DFT results

- bare amorphous HfO2, surface O atom (bonded to H and 2 Hf; 0.4 Å below the adsorbate-free surface's top heavy atom) beside reacted MeOH (split into CH3O (on Hf) and H (on O)), coverage 0.84 per nm²: r²SCAN+rVV10 (remark: one small patch, and a learned potential made the glass; other products may be lower) r(O-H) 0.96 Å, shortest O-Hf bond distance 2.19 Å, largest bond length d(O–Hf) 2.20 Å
- hydroxylated α-Al2O3(0001), with 15.3 bridging OH per nm², surface O atom (bonded to H, and to Ta of the adsorbate; donating an H bond to O; 1.1 Å above the adsorbate-free surface's top heavy atom) beside reacted TaBr5 (turned into Br5HOTa (with OH from the slab, with no bond to the surface)), coverage 0.73 per nm²: r²SCAN+rVV10 (remark: other products may be lower) r(O-H) 1.00 Å, d(O–Ta_ads) 1.95 Å, hydrogen-bond distance from the donated H to the O acceptor 1.75 Å
- bare hexagonal La2O3(0001), O atom (bonded to H and C, and to La of the surface) of intact adsorbed acetic acid, coverage 0.83 per nm²: r²SCAN+rVV10 (remark: at best metastable, as a reacted form is lower) r(O-H) 0.97 Å, r(O-C) 1.48 Å, adsorbate–surface O–La bond length 2.58 Å, z coordinate relative to the highest non-hydrogen atom of the slab without adsorbate 1.9 Å